HSnPO$_3$, atomically thin sheet, in-plane uniaxial ε = +1.5%, ⊥ shortest lattice translation
functional: GGA-PBEsol
ionization potential: 6.07 eV

HfTi2N3 (P-3m1)
functional: PET-MAD-S 1.6 (machine-learned potential)
remark: without LO-TO splitting
top optical phonon: 561 cm⁻¹

ordered Ge$_{0.75}$Si$_{0.25}$O$_2$ (C2), biaxially strained by +1% in the (001) plane
functional: LDA
mean electron mass: 0.47 electron masses

Zn2GeSiN4 (Pc), +1.5% biaxial strain in the (010) plane
functional: HSE06@PBE
calculated smallest direct gap: 3.977 eV

Cd3B2Ge3C2 (P-6m2)
functional: PET-OMat-S (machine-learned potential)
volume: 16.0 Å³ per atom

ordered MoSe$_{0.5}$Te$_{1.5}$ (P$\bar{6}$m2), ordered, space group P3m1, 15% unlike pairs
functional: rev-vdW-DF2
remark: doubtful: the gap is so narrow that the bands may be inverted
hole mass (harmonic mean over directions): 0.973 m_e

Ni$_2$CoSi$_6$ (P$\bar{3}$m1), biaxially strained by +0.75% in the (0001) plane
functional: GGA-PBE
volume: 13.3 Å³ per atom

LiAsSe2 (Cc)
functional: r²SCAN
lattice constant a: 12.47 Å
lattice constant b: 5.583 Å
lattice constant c: 5.631 Å
density: 4.413 g/cm³
mean distance to the nearest neighbour: 2.477 Å
β of the conventional cell: 112.9 °

BiSeBr (Pnma), on the lattice of BiSBr
functional: r²SCAN+D4
hole mass (harmonic mean over directions): 0.550 m_e

CrAgP$_2$Se$_6$, atomically thin sheet, in-plane uniaxial ε = +3.6%, ⊥ shortest lattice translation
functional: HSE
ionization potential: 6.08 eV

Zn$_2$Ge (Fd$\bar{3}$m)
functional: revPBE
density of states within about 0.2 eV of the Fermi level: 0.353 states/eV per atom

Sr$_3$AsCl$_3$ (Pm$\bar{3}$m)
functional: PET-OMat-S+D3(BJ) (machine-learned potential)
volume: 31.6 Å³ per atom